Computed values

1. (2×1)-reconstructed silicon (100) surface with one chlorine atom bonded to each dimer atom, recoil ejection of Si from the surface, outward normal recoil of Si (4 Si-Si surface bonds, depth 3.15 Å below the top atom), cell area 1.18 nm², 0 K: r2SCAN molecular dynamics (remark: not checked against measurements) estimated asymptotic outward kinetic energy of Si for an initial recoil energy of 13.44 eV 0.14 eV, estimated asymptotic outward kinetic energy of Si for an initial recoil energy of 13.87 eV 0.40 eV, estimated asymptotic outward kinetic energy of Si for an initial recoil energy of 15.1 eV 1.37 eV, estimated asymptotic outward kinetic energy of Si for an initial recoil energy of 15.93 eV 1.76 eV